{"formula": "bare hexagonal La2O3(0001) surface", "case": "Cl atom (bonded to Mo) of intact adsorbed MoO2Cl2, at a coverage of 0.83/nm²", "xc": "r2SCAN on r2SCAN+rVV10 geometries", "remark": "a little less sure, as it converged slowly", "q_Bader(Cl) with the core hole (hole charge included) [e]": 0.11, "number of electrons gained by the adsorbate on core-hole formation from Bader analysis, which overestimates the charge transfer": 0.27}
{"formula": "a-Ta2O5 (4.7 OH/nm²)", "case": "Cl atom (in AlCl; bonded to Al) of the adsorbed product of the step O-H* + O-AlMeCl* → (O)2AlCl* + CH4 (earlier: AlMe2Cl monomer binds at O-H and loses Me as CH4), at a coverage of 0.79/nm²", "xc": "r2SCAN on r2SCAN+rVV10 geometries", "remark": "one small patch, and a learned potential made the glass; the surface is metastable, as it has a lower form; the product may have lower forms", "ground-state q_Bader(Cl) [e]": -0.81, "q_Bader(Cl) with the core hole (hole charge included) [e]": 0.04, "number of electrons gained by the adsorbate on core-hole formation from Bader analysis, which overestimates the charge transfer": 0.15}
{"formula": "adsorbate-free β-Si3N4(10-10)", "case": "Cl atom (bonded to Si of the surface; one of 2 alike) of reacted SiCl4 (split into Cl2Si (on N) and 2 × Cl (on Si)), at a coverage of 0.76/nm²", "xc": "r2SCAN on r2SCAN+rVV10 geometries", "remark": "other products may be lower", "ground-state q_Bader(Cl) [e]": -0.76, "q_Bader(Cl) with the core hole (hole charge included) [e]": 0.03, "number of electrons gained by the adsorbate on core-hole formation from Bader analysis, which overestimates the charge transfer": 0.20, "initial-state Cl 2p3/2 CLS range over like atoms (max − min) [eV]": 0.16}
{"formula": "B2 Ti1", "sg": "P6/mmm, no. 191", "case": "Cl at a vacancy trap on the B sublattice, Cl coordination: 3 B + 6 Ti", "xc": "r2SCAN", "partial charge on chlorine from Bader analysis [e]": -1.23, "Bader atomic volume of chlorine [Å³]": 13.7}
{"formula": "θ-TaN(0001), with a full layer of NH in the places of the next N", "case": "Cl atom (in Cl3Ta; bonded to Ta; accepting an H bond from N; Cl-Ta 2.39 Å; one of 2 alike) of the adsorbed product of the step N-TaCl4* + H → N-TaCl3* + HCl (earlier: TaCl5 binds at N-H and loses Cl as HCl), at a coverage of 1.12/nm²", "xc": "r2SCAN on r2SCAN+rVV10 geometries", "remark": "an idealized termination; the program warned about the relaxation's electronic state; the product may have lower forms", "ground-state q_Bader(Cl) [e]": -0.62, "q_Bader(Cl) with the core hole (hole charge included) [e]": 0.03, "number of electrons gained by the adsorbate on core-hole formation from Bader analysis, which overestimates the charge transfer": 0.59}
{"formula": "CoSi2(111) (bare, Si-Co-Si termination)", "case": "Cl atom (bonded to Si and Co of the surface; one of 2 alike) of intact adsorbed SnCl4, at a coverage of 0.91/nm²", "xc": "r2SCAN on r2SCAN+rVV10 geometries", "remark": "partly dissociated, with a bond stretched by over 18%; at best metastable, as a reacted form is lower", "ground-state q_Bader(Cl) [e]": -0.66, "q_Bader(Cl) with the core hole (hole charge included) [e]": -0.10, "number of electrons gained by the adsorbate on core-hole formation from Bader analysis, which overestimates the charge transfer": 0.52}
{"formula": "adsorbate-free β-Ga2O3(010)", "case": "Cl atom (bonded to O of the surface) of reacted Cl2 (split into Cl (on O) and Cl (on Ga)), at a coverage of 0.73/nm²", "xc": "r2SCAN on r2SCAN+rVV10 geometries", "remark": "the surface is metastable, as it has a lower form; other products may be lower", "ground-state q_Bader(Cl) [e]": 0.19}
{"formula": "silicon (100) surface (2×1) whose dimers each carry one hydrogen atom and one OH group, with all the groups on the same side of the row", "case": "Cl atom (bonded to Sn; Cl-Sn 2.34 Å) of intact adsorbed SnCl4, at a coverage of 0.85/nm²", "xc": "r2SCAN on r2SCAN+rVV10 geometries", "remark": "the surface is metastable, as it has a lower form; at best metastable, as a reacted form is lower; less sure, as electrons probably drifted into a level that the hole pulls down", "q_Bader(Cl) with the core hole (hole charge included) [e]": 0.11, "number of electrons gained by the adsorbate on core-hole formation from Bader analysis, which overestimates the charge transfer": 0.28}
{"formula": "bare Au(111) surface", "case": "Cl atom (bonded to 3 Au of the surface) of the adsorbed product of the step SiH2Cl2 → SiH2Cl* + Cl*, at a coverage of 0.86/nm²", "xc": "r2SCAN on r2SCAN+rVV10 geometries", "remark": "the real surface's full reconstruction is left out; the product may have lower forms", "ground-state q_Bader(Cl) [e]": -0.43, "q_Bader(Cl) with the core hole (hole charge included) [e]": 0.02, "number of electrons gained by the adsorbate on core-hole formation from Bader analysis, which overestimates the charge transfer": 0.59}
{"formula": "IrO2", "sg": "P42/mnm", "case": "interstitial Cl, most stable site, Cl takes a site of O and pushes that atom out, Cl next to 3 Ir and 2 O, host O displaced off the lattice sites", "xc": "r2SCAN", "partial charge on chlorine from Bader analysis [e]": -0.31, "Bader atomic volume of chlorine [Å³]": 15.0}
{"formula": "clean NiSi(010) (Pnma setting, b the shortest axis)", "case": "Cl atom (bonded to Si of the surface) of reacted WCl5 (split into Cl4W (on Ni and Si) and Cl (on Si)), at a coverage of 0.89/nm²", "xc": "r2SCAN on r2SCAN+rVV10 geometries", "remark": "the thin slab distorts; the surface is metastable, as it has a lower form; other products may be lower", "ground-state q_Bader(Cl) [e]": -0.76, "q_Bader(Cl) with the core hole (hole charge included) [e]": -0.08, "number of electrons gained by the adsorbate on core-hole formation from Bader analysis, which overestimates the charge transfer": 0.46}
{"formula": "ZrO2(-111) (monoclinic, clean surface)", "case": "Cl atom (in Cl3Ti; bonded to Ti, and to 2 Zr of the surface) of the adsorbed product of the step TiCl3* → TiCl2* + Cl* (earlier: TiCl4 dissociates at its bond to Cl), at a coverage of 0.75/nm²", "xc": "r2SCAN on r2SCAN+rVV10 geometries", "remark": "the product may have lower forms", "ground-state q_Bader(Cl) [e]": -0.73, "q_Bader(Cl) with the core hole (hole charge included) [e]": -0.01, "number of electrons gained by the adsorbate on core-hole formation from Bader analysis, which overestimates the charge transfer": 0.20}